Calculations on Fe4Pt3 [R3, No. 146] with r²SCAN+rVV10 yield a cell volume per atom of 13.6 Å³/atom. Calculations on Pd2AsTe [P-6m2, No. 187] with HSE yield a cell volume per atom of 19.3 Å³/atom. With HSE12, we obtain for Sn6CuPd [R-3, No. 148] a cell volume per atom of 23.7 Å³/atom. With HSE, we obtain for Bi2Pb7 [P-31m, No. 162] (biaxially strained by -2.4% in the (0001) plane) a cell volume per atom of 30.3 Å³/atom.